Calculated properties

optB88-vdW//r2SCAN+rVV10 run on clean (0001) facet of Ru, reaction HfCp2Me2 → Hf(C5H5)2Me* + Me* (HfCp2Me2 = bis(cyclopentadienyl)dimethylhafnium), 1.01 nm² of surface per supercell (remark: not checked against measurements) finished: energy of the adsorbed products relative to the separated reactants = -2.42 eV
r2SCAN-D4//ωB97X-D3(BJ) run on H-loss channel forming SiH₂(OAc)⁻ in DEA to gaseous SiH₃(OAc) (remark: not checked against measurements) finished: 0 K thermochemical threshold energy = 2.23 eV
optB88-vdW//rev-vdW-DF2 run on SiClF adsorbed on the Co/Si-terminated CoSi₂(110) surface (remark: the same calculation in rev-vdW-DF2 missed its lab check) finished: formation energy relative to HF(g), SiH₄(g), HCl(g) and H₂(g) = -2.73 eV
HSE06 on r2SCAN geometries run on amorphous InGaZnO₄ generated with a cooling rate of 270 K/ps, O atom (bonded to 1 In and 3 Zn; 3.93 Å from the defect) at an O vacancy (charge 0; the missing O was bonded to 2 In, 1 Ga and 1 Zn; nearest metals Zn at 1.8 Å, In at 1.9 Å, In at 2.7 Å, Ga at 3.3 Å and Ga at 3.5 Å) (remark: such values missed their lab check; a learned potential made the glass; includes a lasting rearrangement of the glass) finished: electric quadrupole coupling constant C_Q of the O-17 nucleus = -2.63 MHz